PET-OMat-S (machine-learned potential) predicts that ScInGa2B4N8 (C2) has a bulk modulus of 225 GPa.

SevenNet-0 (machine-learned potential) gives BaSrZrTiO$_{6}$ (No. 25) a bulk modulus of 125 GPa.

PET-OMat-S (machine-learned potential) gives CsTlClI (No. 99) a bulk modulus of 10 GPa.

DFT-PBE predicts that γ′-AlNi$_{3}$ (No. 221) has a bulk modulus of 180 GPa. In the lab, it shows a bulk modulus of 174 GPa.